Task: estimate the r2SCAN result for the substitutional-interstitial Mn-C pair (Mn on the Mo site) in Mo in Im-3m (cell with 108 lattice sites, defect–defect distance 2.13 Å, 4 bridging host atoms, C 5-fold coordinated to Mo).
Answer: minimum C-Mo distance 1.94 Å